Computed values

orthorhombic La2BC3 (#38) | r²SCAN+SOC (remark: doubtful: it includes the strain energy of another functional's geometry) | energy of mixing from LaC2 and LaB2 in the I4/mmm structure -50.73 meV/atom
LaBC (I4mm) | optB86b-vdW (remark: doubtful: it includes the strain energy of another functional's geometry) | energy of mixing from LaC2 and LaB2 in the I4/mmm structure -9.553 meV/atom